DFT results

K2NaMoF6 (Fm-3m, No. 225)
functional: r²SCAN
density: 3.39 g/cm³
cohesive energy: 4.30 eV/atom
experiment: density 3.2 g/cm³ (elpasolite, powder)